First-principles data

crystal & symmetry & system & theory & result & expt. \\
\hline
Sc₂Rh₃Ir₃B & R3m & - & r²SCAN & volume 14.2 Å³ per atom & - \\
MnVO4 & I-4m2 & - & r²SCAN+U & volume 10.7 Å³ per atom & - \\
KBe₂F₅ & C2 & - & r²SCAN & volume 12.9 Å³ per atom & - \\
Au₃P₃H₄ & C2/c & - & HSE & calculated least direct gap 2.75 eV & - \\
LuCuOTe & P4/nmm & - & r²SCAN+rVV10 & calculated band gap 1.61 eV & - \\
Ti₂Co & I4/mcm & spin-restricted & GGA-PBE & calculated band gap 0.00 eV & Ti2Co (Fd-3m): band gap 0 eV (a metal, no gap) \\
Hg₂BrCl & I4mm & - & DD-RSH-CAM with spin-orbit coupling & calculated excess of the least direct gap over the band gap by DD-RSH-CAM 0.72 eV & - \\
NbSiCl₈ & P1̄ & - & r²SCAN+rVV10 & formation energy -1.55 eV per atom & - \\
AgMn4F12 & Im-3m & - & GGA-PBE & volume 14.5 Å³ per atom & - \\
Rb₃PbSc₂O₄ & P1 & - & r²SCAN+rVV10 & density 3.99 g/cm³; energy above competing phases 98 meV/atom; cohesive energy 4.92 eV/atom & - \\
TmAu & Cmcm & - & GGA-PBE & bulk modulus 88 GPa & - \\
ZnBeVN₃ & Cc & - & r²SCAN+rVV10 & calculated band gap 1.62 eV & - \\
CuBr & P63/mmc & - & HSE06+D3 & formation energy -0.32 eV per atom & CuBr (F-43m): formation enthalpy -25.3 kcal/mol (298 K) \\
Ba₂ZnO₂I₂ & C2/m & - & r²SCAN & shear modulus 15 GPa; Young's modulus 40 GPa & - \\
Hg₃(BO₃)₂ (mercury(II) orthoborate) & R3̄c & - & r²SCAN+rVV10 & formation energy -1.45 eV per atom & - \\
MgAl₂H₈ (magnesium alanate) & P2 & - & r²SCAN+rVV10 & density 1.42 g/cm³; energy above competing phases 19 meV/atom; cohesive energy 2.66 eV/atom & MgAl2H8 (P-3m1): density 1.1 g/cm³ \\